* antipolar orthorhombic (Pbca) ZrO2 with Y on 12.5% of the cation sites and compensating vacancies on 3.12% of the O sites, clamped to the polar phase's (001) plane at -2% biaxial strain, in its own lowest orientation, one quasi-random Zr28Y4O62 cell: LDA (remark: not checked against measurements) shortest edge length of the pseudo-cubic unit cell 4.955 Å, intermediate pseudocubic lattice parameter 5.115 Å, largest pseudocubic lattice parameter 5.245 Å
* barium and tantalum co-doped HfO2, monoclinic P21/c polymorph, 6.25% and 12.5% of cation sites respectively, σ = 0, single SQS configuration, Hf26Ta4Ba2O64: LDA (remark: not checked against measurements) shortest edge length of the pseudo-cubic unit cell 5.100 Å, intermediate pseudocubic lattice parameter 5.162 Å, largest pseudocubic lattice parameter 5.231 Å
* tetragonal (P42/nmc) HfO2 with La on 6.25% of the cation sites and H on 3.12% of the anion sites, stress-free, one quasi-random Hf30La2O62H2 cell: PBEsol (remark: not checked against measurements; the tetragonal cell is distorted, and is tetragonal only on average) shortest edge length of the pseudo-cubic unit cell 5.091 Å, intermediate pseudocubic lattice parameter 5.126 Å, largest pseudocubic lattice parameter 5.144 Å
* antipolar Pbca-Hf0.25Zr0.75O2 with 6.25% of the host cations replaced by scandium and 1.56% of the oxygen sites left vacant to compensate, σ = 0, single SQS configuration, Zr23Hf7Sc2O63: LDA (remark: not checked against measurements) shortest edge length of the pseudo-cubic unit cell 4.978 Å, intermediate pseudocubic lattice parameter 5.035 Å, largest pseudocubic lattice parameter 5.193 Å
* antipolar Pbca polymorph of Hf0.5Zr0.5O2 containing 3.12% lanthanum in its cation sublattice and 1.56% fluorine in its anion sublattice, σ = 0, single SQS configuration, Zr16Hf15LaO63F: r²SCAN+rVV10 (remark: not checked against measurements) shortest edge length of the pseudo-cubic unit cell 5.038 Å, intermediate pseudocubic lattice parameter 5.090 Å, largest pseudocubic lattice parameter 5.253 Å
* tetragonal (P42/nmc) ZrO2 with Si on 3.12% of the cation sites and Ce on 3.12% of the cation sites, stress-free, one quasi-random Zr30SiCeO64 cell: HSE06 (remark: not checked against measurements) shortest edge length of the pseudo-cubic unit cell 5.077 Å, intermediate pseudocubic lattice parameter 5.079 Å, largest pseudocubic lattice parameter 5.203 Å
* gallium-doped tetragonal ZrO2 (space group P42/nmc) with Ga on 12.5% of its cation sites and compensating vacancies on 3.12% of its O sites, in-plane lattice fixed to the polar phase's (111) plane at 0% biaxial strain, most stable orientation of this phase, one Zr28Ga4O62 special quasirandom structure: r2SCAN (remark: not checked against measurements; the tetragonal cell is distorted, and is tetragonal only on average) shortest edge length of the pseudo-cubic unit cell 5.082 Å, intermediate pseudocubic lattice parameter 5.110 Å, largest pseudocubic lattice parameter 5.206 Å
* gallium and phosphorus co-doped Hf0.5Zr0.5O2, monoclinic P21/c polymorph, 3.12% and 3.12% of cation sites respectively, σ = 0, single SQS configuration, Hf15Zr15GaPO64: r2SCAN (remark: not checked against measurements) shortest edge length of the pseudo-cubic unit cell 5.136 Å, intermediate pseudocubic lattice parameter 5.160 Å, largest pseudocubic lattice parameter 5.359 Å
* antipolar Pbca-HfO2 with 12.5% of the host cations replaced by yttrium and 3.12% of the oxygen sites left vacant to compensate, in-plane lattice fixed to the polar phase's (001) plane at -2% biaxial strain, most stable orientation of this phase, one Hf28Y4O62 special quasirandom structure: r2SCAN (remark: not checked against measurements) shortest edge length of the pseudo-cubic unit cell 4.967 Å, intermediate pseudocubic lattice parameter 5.156 Å, largest pseudocubic lattice parameter 5.280 Å
* monoclinic (P21/c) HfO2 with La on 3.12% of the cation sites and P on 3.12% of the cation sites, stress-free, one quasi-random Hf30LaPO64 cell: HSE06 (remark: not checked against measurements) shortest edge length of the pseudo-cubic unit cell 5.152 Å, intermediate pseudocubic lattice parameter 5.173 Å, largest pseudocubic lattice parameter 5.371 Å
* tetragonal (P42/nmc) ZrO2 with Mg on 6.25% of the cation sites and Ta on 12.5% of the cation sites, stress-free, one quasi-random Zr26Ta4Mg2O64 cell: r²SCAN+rVV10 (remark: not checked against measurements) shortest edge length of the pseudo-cubic unit cell 5.054 Å, intermediate pseudocubic lattice parameter 5.067 Å, largest pseudocubic lattice parameter 5.201 Å
* monoclinic (P21/c) Hf0.5Zr0.5O2 with Al on 6.25% of the cation sites, Ti on 3.12% of the cation sites and compensating vacancies on 1.56% of the O sites, stress-free, one quasi-random Zr15Hf14Al2TiO63 cell: PBEsol (remark: not checked against measurements) shortest edge length of the pseudo-cubic unit cell 5.101 Å, intermediate pseudocubic lattice parameter 5.146 Å, largest pseudocubic lattice parameter 5.288 Å
* antipolar orthorhombic Pbca Hf0.5Zr0.5O2 with 3.12% uncompensated O vacancies on the O sites, in-plane lattice fixed to the polar phase's (111) plane at 0% biaxial strain, most stable orientation of this phase, one Hf16Zr16O62 special quasirandom structure: PBEsol (remark: not checked against measurements) shortest edge length of the pseudo-cubic unit cell 5.020 Å, intermediate pseudocubic lattice parameter 5.038 Å, largest pseudocubic lattice parameter 5.234 Å
* silicon and titanium co-doped ZrO2, monoclinic P21/c polymorph, 3.12% and 3.12% of cation sites respectively, σ = 0, single SQS configuration, Zr30SiTiO64: r2SCAN (remark: not checked against measurements) shortest edge length of the pseudo-cubic unit cell 5.164 Å, intermediate pseudocubic lattice parameter 5.176 Å, largest pseudocubic lattice parameter 5.356 Å
* non-polar orthorhombic (Pbcn) HfO2 with Sr on 3.12% of the cation sites and Nb on 6.25% of the cation sites, stress-free, one quasi-random Hf29Nb2SrO64 cell: r²SCAN+rVV10 (remark: not checked against measurements) shortest edge length of the pseudo-cubic unit cell 4.919 Å, intermediate pseudocubic lattice parameter 5.201 Å, largest pseudocubic lattice parameter 5.707 Å
* antipolar Pbca-Hf0.25Zr0.75O2 with 3.12% of the host cations replaced by barium and 1.56% of the oxygen sites left vacant to compensate, σ = 0, single SQS configuration, Zr24Hf7BaO63: PBEsol (remark: not checked against measurements) shortest edge length of the pseudo-cubic unit cell 5.018 Å, intermediate pseudocubic lattice parameter 5.097 Å, largest pseudocubic lattice parameter 5.262 Å
* ZrO2 + 3.12 at.% Ca + 3.12 at.% W (cation basis), orthorhombic Pbca, antipolar, σ = 0, single SQS configuration, Zr30CaWO64: r²SCAN+rVV10 (remark: not checked against measurements) shortest edge length of the pseudo-cubic unit cell 5.035 Å, intermediate pseudocubic lattice parameter 5.088 Å, largest pseudocubic lattice parameter 5.259 Å
* tetragonal (P42/nmc) ZrO2 with Y on 6.25% of the cation sites and Mo on 3.12% of the cation sites, stress-free, one quasi-random Zr29Y2MoO64 cell: r2SCAN (remark: not checked against measurements) shortest edge length of the pseudo-cubic unit cell 5.108 Å, intermediate pseudocubic lattice parameter 5.123 Å, largest pseudocubic lattice parameter 5.223 Å
* tetragonal (P42/nmc) HfO2 with C on 1.56% of the anion sites and compensating vacancies on 1.56% of the O sites, stress-free, Hf32CO62 cell: r2SCAN (remark: not checked against measurements; the tetragonal cell is distorted, and is tetragonal only on average) shortest edge length of the pseudo-cubic unit cell 5.075 Å, intermediate pseudocubic lattice parameter 5.103 Å, largest pseudocubic lattice parameter 5.180 Å
* non-polar orthorhombic (Pbcn) HfO2 with Al on 6.25% of the cation sites and W on 3.12% of the cation sites, stress-free, one quasi-random Hf29Al2WO64 cell: r²SCAN+rVV10 (remark: not checked against measurements) shortest edge length of the pseudo-cubic unit cell 4.867 Å, intermediate pseudocubic lattice parameter 5.165 Å, largest pseudocubic lattice parameter 5.672 Å
* antipolar Pbca polymorph of ZrO2 containing 12.5% vanadium in its cation sublattice and 6.25% nitrogen in its anion sublattice, σ = 0, single SQS configuration, Zr28V4O60N4: LDA (remark: not checked against measurements) shortest edge length of the pseudo-cubic unit cell 4.941 Å, intermediate pseudocubic lattice parameter 5.002 Å, largest pseudocubic lattice parameter 5.170 Å
* (Al,Mo)-codoped HfO2 in the non-polar Pbcn phase, with Al on 6.25% and Mo on 3.12% of cation sites, σ = 0, single SQS configuration, Hf29Al2MoO64: r²SCAN+rVV10 (remark: not checked against measurements) shortest edge length of the pseudo-cubic unit cell 4.871 Å, intermediate pseudocubic lattice parameter 5.161 Å, largest pseudocubic lattice parameter 5.667 Å
* antipolar Pbca-HfO2 with 6.25% of the host cations replaced by gadolinium and 1.56% of the oxygen sites left vacant to compensate, in-plane lattice fixed to the polar phase's (001) plane at +3% biaxial strain, most stable orientation of this phase, one Hf30Gd2O63 special quasirandom structure: PBEsol (remark: not checked against measurements) shortest edge length of the pseudo-cubic unit cell 4.907 Å, intermediate pseudocubic lattice parameter 5.187 Å, largest pseudocubic lattice parameter 5.404 Å
* monoclinic (P21/c) HfO2 with Sr on 6.25% of the cation sites and Mo on 6.25% of the cation sites, stress-free, one quasi-random Hf28Sr2Mo2O64 cell: LDA (remark: not checked against measurements) shortest edge length of the pseudo-cubic unit cell 5.073 Å, intermediate pseudocubic lattice parameter 5.170 Å, largest pseudocubic lattice parameter 5.218 Å
* tetragonal (P42/nmc) Hf0.5Zr0.5O2 with Tb on 6.25% of the cation sites and compensating vacancies on 1.56% of the O sites, stress-free, one quasi-random Hf15Zr15Tb2O63 cell: HSE06 (remark: not checked against measurements) shortest edge length of the pseudo-cubic unit cell 5.087 Å, intermediate pseudocubic lattice parameter 5.096 Å, largest pseudocubic lattice parameter 5.177 Å
* Hf0.5Zr0.5O2:N in the monoclinic P21/c phase, N on 3.12% of the anion sublattice, compensating V_O on 1.56% of sites, in-plane lattice fixed to the polar phase's (111) plane at 0% biaxial strain, most stable orientation of this phase, one Hf16Zr16O61N2 special quasirandom structure: LDA (remark: not checked against measurements; the monoclinic phase is strongly distorted) shortest edge length of the pseudo-cubic unit cell 5.037 Å, intermediate pseudocubic lattice parameter 5.136 Å, largest pseudocubic lattice parameter 5.329 Å
* HfO2 + 6.25 at.% Ce (cation basis), orthorhombic Pbca, antipolar, in-plane lattice fixed to the polar phase's (001) plane at +3% biaxial strain, most stable orientation of this phase, one Hf30Ce2O64 special quasirandom structure: r²SCAN+rVV10 (remark: not checked against measurements) shortest edge length of the pseudo-cubic unit cell 4.902 Å, intermediate pseudocubic lattice parameter 5.197 Å, largest pseudocubic lattice parameter 5.409 Å
* (Ca,Ta)-codoped HfO2 in the non-polar Pbcn phase, with Ca on 6.25% and Ta on 12.5% of cation sites, σ = 0, single SQS configuration, Hf26Ta4Ca2O64: r²SCAN+rVV10 (remark: not checked against measurements) shortest edge length of the pseudo-cubic unit cell 4.908 Å, intermediate pseudocubic lattice parameter 5.201 Å, largest pseudocubic lattice parameter 5.688 Å
* Hf0.5Zr0.5O2 (polar orthorhombic Pca2₁) doped with La on 12.5% of the cation sublattice and charge-balanced by vacancies on 3.12% of O sites, in-plane lattice fixed to the polar phase's (111) plane at 0% biaxial strain, most stable orientation of this phase, one Hf14Zr14La4O62 special quasirandom structure: r2SCAN (remark: not checked against measurements) shortest edge length of the pseudo-cubic unit cell 5.140 Å, intermediate pseudocubic lattice parameter 5.182 Å, largest pseudocubic lattice parameter 5.295 Å
* antipolar Pbca polymorph of HfO2 containing 3.12% aluminum in its cation sublattice and 1.56% hydrogen in its anion sublattice, σ = 0, single SQS configuration, Hf31AlO63H: PBEsol (remark: not checked against measurements) shortest edge length of the pseudo-cubic unit cell 4.981 Å, intermediate pseudocubic lattice parameter 5.030 Å, largest pseudocubic lattice parameter 5.203 Å
* (Si, Ce)-codoped t-Hf0.5Zr0.5O2 (P42/nmc) with dopants on 3.12% and 3.12% of cation sites, respectively, σ = 0, single SQS configuration, Hf15Zr15SiCeO64: LDA (remark: not checked against measurements; the tetragonal cell is distorted, and is tetragonal only on average) shortest edge length of the pseudo-cubic unit cell 5.028 Å, intermediate pseudocubic lattice parameter 5.031 Å, largest pseudocubic lattice parameter 5.141 Å
* antipolar orthorhombic (Pbca) ZrO2 with Nd on 6.25% of the cation sites and compensating vacancies on 1.56% of the O sites, clamped to the polar phase's (111) plane at -2% biaxial strain, in its own lowest orientation, one quasi-random Zr30Nd2O63 cell: r²SCAN+rVV10 (remark: not checked against measurements) shortest edge length of the pseudo-cubic unit cell 5.022 Å, intermediate pseudocubic lattice parameter 5.081 Å, largest pseudocubic lattice parameter 5.247 Å